DFT results

Compound  Symmetry  Case  Method  Calculated E_gap [eV]
GeO6Si2  C222  +0.5% [010] uniaxial strain  HSEsol  6.13
ordered Sn0.1Si0.9  Cm  -  HSE06@PBE  0.88
Li3O4Sb  Pmn2_1  at the lattice parameters of Li3AsO4  HSEsol  4.52
Ga4In4SSe7  P3m1  under 8 GPa  HSE06@PBE  1.18